Computed values

1. In4N3As (P3m1, no. 156), (11-20) slab, 9.2 Å thick film: HSE06 hybrid DFT theoretical band gap E_g 0.23 eV
2. Hf3TaRu2 (P4/mmm, no. 123), sodium dopant on a hafnium site (13-fold site), 1 out of 12: r2SCAN meta-GGA mean density of states in a window of roughly ±0.4 eV centred on E_F 0.584 states/eV per atom